Calculated properties

* Cd4SnSiO8 (space group F-43m): DFT-r2SCAN volume 12.8 Å³/atom